Calculated properties

We ran TPSS on a neutral S vacancy in PdSnS (space group P213) (24-atom cell, from the pure elements) and found that its formation energy is 2.01 eV.
When a neutral interstitial Cu atom in YK2SbS4 (space group P2/m, #10) (32-atom supercell, elemental reference states) is calculated with MACE-MPA-0 (machine-learned potential), the formation energy is 1.02 eV.
We ran PBEsol on a neutral Au-site vacancy in a sheet of InAuTe2 (32-atom supercell, elemental reference states) and found that its formation energy is 0.52 eV.
We ran r2SCAN+D3(BJ) on a neutral Ti-site vacancy (14-fold site) in ZnTi4N2 (space group Cmcm, #63) (42-atom supercell, elemental reference states) and found that its formation energy is 3.76 eV.
We ran r2SCAN+SOC on a neutral B interstitial in AgAl5 (space group P3m1) (48-atom cell, Al-rich) (remark: doubtful: it includes the strain energy of another functional's geometry) and found that its formation energy is 1.05 eV.
We ran HSE06 on a neutral Mg-on-In antisite defect (4-fold site) in In4SnMgSe8 (space group R3m, #160) (28-atom supercell, elemental reference states) (remark: doubtful: it includes the strain energy of another functional's geometry) and found that its formation energy is -1.63 eV.
We ran PBEsol on a neutral vanadium-on-W antisite defect (8-fold site) in W3V4 (space group I4/mmm, #139) (35-atom simulation cell, V-rich chemical potentials) and found that its formation energy is 0.05 eV.
When a neutral Ge-site vacancy in ordered HgSn0.5Ge0.5As2 (space group I-4, #82) (32-atom supercell, elemental reference states) is calculated with PET-OMAD-S (machine-learned potential), the formation energy is 1.59 eV.
We ran HSE06 on a neutral interstitial C atom in ordered Ba0.5Ca0.5Mg0.5Zn0.5 (space group F-43m, #216) (32-atom supercell, elemental reference states) (remark: doubtful: it includes the strain energy of another functional's geometry) and found that its formation energy is 1.63 eV.
We ran HSE06 on a neutral Al-site vacancy in Al3CuLa2 (space group P63/mmc, #194) (36-atom supercell, elemental reference states) (remark: doubtful: it includes the strain energy of another functional's geometry) and found that its formation energy is 2.00 eV.
We ran PET-OMat-S (machine-learned potential) on a neutral Au-on-Ga antisite defect (4-fold site) in Ga3Au4MgCa2 (space group P-4m2, #115) (30-atom supercell, elemental reference states) and found that its formation energy is -0.10 eV.
When a neutral Nb-on-W antisite defect (next to 3 S and 3 Te) in ordered NbWS0.5Te3.5 (space group P3m1, #156) (36-atom supercell, elemental reference states) is calculated with HSE06 (remark: doubtful: it includes the strain energy of another functional's geometry), the formation energy is -1.80 eV.